First-principles data

r²SCAN gives AgAuZn4 (F-43m, #216) a states at Fermi level with spin-orbit coupling of 0.16 per eV per atom.
r²SCAN predicts that Ca5As2OS (Cmc21) has a nearest neighbours (Ca–O) of 2.21 Å, a nearest neighbours (Ca–S) of 2.74 Å and a nearest neighbours (Ca–As) of 2.98 Å.
r²SCAN gives Pd3Ag2S (P4132) a mean Bader charge (Pd) of 0.05 e, a mean Bader charge (Ag) of 0.13 e and a mean Bader charge (S) of -0.43 e.
r²SCAN gives AuGa5 (C2/m, #12) a permittivity at 633 nm (ε1) of -27 and a permittivity at 633 nm (ε2) of 38.
r²SCAN gives FeCo3 (P4/nmm, #129) a states at the Fermi level of 0.70 per eV per atom.
r²SCAN gives Ba5LaSi6 (Pnma, #62) a mean Bader basin volume (Ba) of 33.5 Å³, a mean Bader basin volume (La) of 23.6 Å³ and a mean Bader basin volume (Si) of 31.9 Å³.
r²SCAN predicts that SrPdCu (Imma) has a formation energy of -0.4 eV per atom.
r2SCAN+rVV10 gives SrTeSe2 (Pm) an elastic constant (C44) of 32.5 GPa, an elastic constant (C55) of 8.4 GPa, an elastic constant (C66) of 20.4 GPa, an elastic constant (C15) of 0.3 GPa, an elastic constant (C25) of 0.6 GPa and an elastic constant (C35) of 1.4 GPa.